With PBEsol, we obtain for Al3O6Sc (space group P1) a magnetic moment of 0.00 μB/atom.

With r2SCAN, we obtain for BIr3Th (space group Pm-3m) a density of 17.20 g/cm^3, an energy relative to the most stable decomposition products of 92 meV/atom, an energy of cohesion of 7.39 eV/atom and a density of states at the Fermi energy of 0.06 per eV per atom.

With r2SCAN+rVV10, we obtain for CrF3Na3O3 (space group P1) a calculated VBM–CBM gap of 2.72 eV.

Calculations on LiO2Sb (space group C2/c) with DD-r2SCANH with spin-orbit coupling yield a DD-r2SCANH minimum direct gap minus fundamental gap of 0.54 eV.